First-principles data

PBEsol predicts that the (1 0 0) surface of Y3Sn7 (Cmmm) (8.7 Å thick) has a workfunction of 3.88 eV.
PET-OMAD-S (machine-learned potential) predicts that ordered Ba0.5Sr0.5Mg6Zn4 (P-6m2) has a modulus of rigidity (Hill average) of 25.76 GPa, a Hill Young's modulus E_H of 63.50 GPa, an elastic constant C11 of 70.42 GPa, an elastic constant C12 of 26.43 GPa, an elastic constant C13 of 21.58 GPa and an elastic constant C33 of 76.37 GPa.
LDA predicts that a sheet of AuTlBr4 (C2/m) (4 layers) has a calculated band gap of 0.69 eV.
BEEF-vdW predicts that HfZr2S3Se3 (Cm) has an orientationally averaged effective hole mass (harmonic average) of 0.292 m0.